{"formula": "B2CTe", "sg": "I-42d", "xc": "PBEsol", "C44 [GPa]": 173.7, "Poisson's ratio ν_H in the Hill approximation": 0.176, "longitudinal wave velocity of the polycrystalline aggregate [km s⁻¹]": 7.848, "shear sound speed (polycrystalline) [km s⁻¹]": 4.921, "θ_D from the mean sound velocity [K]": 718.9}
{"formula": "lanthanum copper germanide (La2CuGe)", "sg": "Fm-3m", "xc": "HSE06", "C44 [GPa]": 27.70, "Poisson's ratio ν_H in the Hill approximation": 0.308, "longitudinal wave velocity of the polycrystalline aggregate [km s⁻¹]": 3.754, "shear sound speed (polycrystalline) [km s⁻¹]": 1.976, "θ_D from the mean sound velocity [K]": 223.0}
{"formula": "HfZrZnGa intermetallic", "sg": "I-4m2", "xc": "PET-OMAD-S (machine-learned potential)", "C44 [GPa]": 81.75, "Poisson's ratio ν_H in the Hill approximation": 0.311, "longitudinal wave velocity of the polycrystalline aggregate [km s⁻¹]": 4.306, "shear sound speed (polycrystalline) [km s⁻¹]": 2.255, "θ_D from the mean sound velocity [K]": 288.0}
{"formula": "BaLuO6I", "sg": "P312", "xc": "MACE-MPA-0 (machine-learned potential)", "C44 [GPa]": 29.11, "Poisson's ratio ν_H in the Hill approximation": 0.299, "longitudinal wave velocity of the polycrystalline aggregate [km s⁻¹]": 4.486, "shear sound speed (polycrystalline) [km s⁻¹]": 2.403, "θ_D from the mean sound velocity [K]": 309.9}
{"formula": "In4GaPAs4", "sg": "R3m", "xc": "PET-OMat-S (machine-learned potential)", "C44 [GPa]": 24.88, "Poisson's ratio ν_H in the Hill approximation": 0.274, "theoretical Vickers hardness (H_v, empirical model) [GPa]": 4.219, "longitudinal wave velocity of the polycrystalline aggregate [km s⁻¹]": 4.181, "shear sound speed (polycrystalline) [km s⁻¹]": 2.334, "θ_D from the mean sound velocity [K]": 255.3}
{"formula": "BaAu2O2", "sg": "I41/amd", "xc": "PET-OMat-S (machine-learned potential)", "C44 [GPa]": 18.53, "Poisson's ratio ν_H in the Hill approximation": 0.337}
{"formula": "TiAg2In", "sg": "P4mm", "xc": "PET-OMAD-S (machine-learned potential)", "C44 [GPa]": 54.33, "Poisson's ratio ν_H in the Hill approximation": 0.339, "longitudinal wave velocity of the polycrystalline aggregate [km s⁻¹]": 4.160, "shear sound speed (polycrystalline) [km s⁻¹]": 2.055, "θ_D from the mean sound velocity [K]": 263.9}
{"formula": "CoPtW2P4", "sg": "P-3m1", "xc": "SevenNet-0 (machine-learned potential)", "remark": "doubtful: it relaxed to a cell whose proportions differ from the given one's by over 8%", "C44 [GPa]": 51.42, "Poisson's ratio ν_H in the Hill approximation": 0.427, "longitudinal wave velocity of the polycrystalline aggregate [km s⁻¹]": 4.508, "shear sound speed (polycrystalline) [km s⁻¹]": 1.607, "θ_D from the mean sound velocity [K]": 222.2}
{"formula": "silver lead tin chloride (Ag2PbSnCl6)", "sg": "R3", "xc": "PBEsol", "C44 [GPa]": 5.35, "ω_max(Γ) of the simulation cell [cm^-1]": 223.1, "Poisson's ratio ν_H in the Hill approximation": 0.436, "longitudinal wave velocity of the polycrystalline aggregate [km s⁻¹]": 2.700, "shear sound speed (polycrystalline) [km s⁻¹]": 0.910, "θ_D from the mean sound velocity [K]": 103.2}
{"formula": "CsK2OCl", "sg": "P4/mbm", "xc": "SevenNet-l3i5 (machine-learned potential)", "C44 [GPa]": 6.80, "Poisson's ratio ν_H in the Hill approximation": 0.237, "longitudinal wave velocity of the polycrystalline aggregate [km s⁻¹]": 3.233, "shear sound speed (polycrystalline) [km s⁻¹]": 1.897, "θ_D from the mean sound velocity [K]": 197.9}
{"formula": "ScAuAg intermetallic", "sg": "I4mm", "xc": "PET-MAD-S 1.6 (machine-learned potential)", "C44 [GPa]": 49.48, "Poisson's ratio ν_H in the Hill approximation": 0.315}
{"formula": "yttrium scandium indium nitride (YSc2In3N6)", "sg": "P3m1", "xc": "PET-OMat-S (machine-learned potential)", "C44 [GPa]": 79.90, "Poisson's ratio ν_H in the Hill approximation": 0.259, "longitudinal wave velocity of the polycrystalline aggregate [km s⁻¹]": 6.671, "shear sound speed (polycrystalline) [km s⁻¹]": 3.803, "θ_D from the mean sound velocity [K]": 538.0}